DFT results

Crystal & System & Method & Remark & Result \\
\hline
bare amorphous HfO2 & bis(ethylcyclopentadienyl)ruthenium adsorbed, 1.19 nm² cell & transition-state theory on r2SCAN+rVV10 & crowded by its periodic images; one patch of a glass that a learned potential made & Arrhenius activation energy of molecular desorption (250 °C) 1.40 eV; log10 of the prefactor of molecular desorption in s⁻¹ (250 °C) 17.6; log10 of the rate constant of molecular desorption in s⁻¹ (150 °C) 0.8; log10 of the rate constant of molecular desorption in s⁻¹ (250 °C) 4.0; log10 of the rate constant of molecular desorption in s⁻¹ (350 °C) 6.2; log10 of the rate constant of molecular desorption in s⁻¹ (450 °C) 7.7 \\
amorphous SiO2 with 4.1 OH/nm² & dicarbonyl(cyclopentadienyl)(ethyl)ruthenium adsorbed on a full inhibitor layer of bis(dimethylamino)dimethylsilane (bound by SiMe2(NMe2)2 + H* → SiC4H12N* + C2H7N; 2.1 per nm²), 1.45 nm² cell & transition-state theory on rev-vdW-DF2//r2SCAN+rVV10 & not checked against measurements; one patch of a glass that a learned potential made; the slab has a lower form; with estimated vibrations & Arrhenius activation energy of molecular desorption (250 °C) 0.60 eV; log10 of the rate constant of molecular desorption in s⁻¹ (150 °C) 10.7; log10 of the rate constant of molecular desorption in s⁻¹ (250 °C) 12.1; log10 of the rate constant of molecular desorption in s⁻¹ (350 °C) 13.0 \\
bare TiN(100) slab & bis(acetylacetonato)dicarbonylruthenium adsorbed on a full inhibitor layer of bis(dimethylamino)dimethylsilane (bound by SiMe2(NMe2)2 → SiC4H12N* + C2H6N*; 1.1 per nm²), 1.78 nm² cell & transition-state theory on optB88-vdW//r2SCAN+rVV10 & not checked against measurements; with estimated vibrations & Arrhenius activation energy of molecular desorption (250 °C) 1.34 eV; log10 of the rate constant of molecular desorption in s⁻¹ (150 °C) 6.1; log10 of the rate constant of molecular desorption in s⁻¹ (250 °C) 9.2; log10 of the rate constant of molecular desorption in s⁻¹ (350 °C) 11.3 \\
bare Ru(0001) & tetrakis(dimethylamido)hafnium adsorbed on a full inhibitor layer of (dimethylamino)dimethyl(octyl)silane (bound by SiMe2(nOct)(NMe2) → SiC12H28N* + ½ H2; 1.9 per nm²), less one molecule per cell,, 1.57 nm² cell & transition-state theory on r2SCAN+rVV10 & not checked against measurements; a better pose may have been missed; the reference layer relaxed to a lower form; with estimated vibrations & Arrhenius activation energy of molecular desorption (250 °C) 1.12 eV; log10 of the prefactor of molecular desorption in s⁻¹ (250 °C) 19.1; log10 of the rate constant of molecular desorption in s⁻¹ (150 °C) 5.8; log10 of the rate constant of molecular desorption in s⁻¹ (250 °C) 8.3; log10 of the rate constant of molecular desorption in s⁻¹ (350 °C) 10.0 \\